Simulation summary

According to transition-state theory on optB88-vdW//r²SCAN+rVV10 (no better than guessing on published processes), the initial uptake of RuO4 after the inhibitor butylamine (100 Pa; a full layer wherever it stays) on bare TiN(100) compared with a-Si<sub>3</sub>N<sub>4</sub> terminated by 4.3 NH<sub>2</sub> and 4.3 NH groups per nm² (precursor at 10 Pa) (remark: r2SCAN+rVV10 missed its lab check on sticking probabilities; first steps on ideal surfaces, not a film's selectivity; one patch of a glass that a learned potential made; the limits are for a further step that takes 1 s or no time; the slab has a lower form; this approach missed its lab check on selectivity; uptake on Si3N4 may be too low; uptake on TiN(100) is rough) has a lower limit of lg(r_TiN(100)/r_Si<sub>3</sub>N<sub>4</sub>) at 350 °C of 6.7 and an upper end of the estimated range of log10 of the TiN(100)-to-Si<sub>3</sub>N<sub>4</sub> uptake rate ratio at 350 °C of 8.4.